- hexagonal WS2(0001)/orthorhombic Ca2SnO4(010) heterojunction: r²SCAN+rVV10 with HSE06 band edges ΔE_v (WS2 relative to Ca2SnO4) 0.954 eV, ΔE_c (WS2 relative to Ca2SnO4) -2.02 eV
- Ta4Ni4B3 (P-6m2): r2SCAN bulk modulus 256 GPa
- TiO2(100) [P4_2/mnm] on top of rhombohedral KBrO3(11-20): r²SCAN+rVV10 W_sep 0.564 J/m2, minimum atom–atom distance between film and substrate 2.16 Å, interface dipole (ID) 2.17 eV
- PtRuHo2 (No. 225): r2SCAN ΔH_f -0.9 eV/atom
- MgHf2Os (Fm-3m): r2SCAN theoretical energy gap 0.0 eV
- HfS2 on Mo0.25W0.75Se2: r²SCAN+rVV10 adhesion energy 15.7 meV/Å², interfacial distance 3.45 Å, interfacial dipole shift 0.0691 eV
- Cd2Sr2SbAsF2 (No. 160): r²SCAN+rVV10 V/N 24 A^3/atom
- RhSi on Ga2AsSb(001): r²SCAN with HSE06 band edges (remark: this method failed a lab check: a barrier's change between two contacts on one III–V crystal; this method failed a lab check: a barrier's change between two nitrides or other such compounds on Si or Ge) E_c − E_F at the interface 0.251 eV, E_F − E_v at the interface 0.161 eV
- cubic In2O3(110) on top of antifluorite Na2Te(110): r²SCAN+rVV10 W_sep 1.14 J/m2, minimum atom–atom distance between film and substrate 2.24 Å, interface dipole (ID) 0.265 eV
- In0.125Ga0.875As0.1875Sb0.8125/In0.25Al0.1875Ga0.5625As0.125Sb0.875 heterostructure, (001) orientation, at the in-plane lattice constant of GaSb: HSE06 with spin–orbit coupling ΔE_c (In0.25Al0.1875Ga0.5625As0.125Sb0.875 relative to In0.125Ga0.875As0.1875Sb0.8125) 0.266 eV, ΔE_v (In0.125Ga0.875As0.1875Sb0.8125 relative to In0.25Al0.1875Ga0.5625As0.125Sb0.875) 0.0277 eV, theoretical band gap E_g of In0.125Ga0.875As0.1875Sb0.8125 0.355 eV, theoretical band gap E_g of In0.25Al0.1875Ga0.5625As0.125Sb0.875 0.649 eV
- cubic SrO(100) on top of orthorhombic Sr2Si(001): r²SCAN+rVV10 W_sep 0.575 J/m2, minimum atom–atom distance between film and substrate 2.47 Å, interface dipole (ID) -1.41 eV
- trigonal Ta2C(01-11) on top of tetragonal SnO2(101): r²SCAN+rVV10 minimum atom–atom distance between film and substrate 2.00 Å, interface dipole (ID) -1.06 eV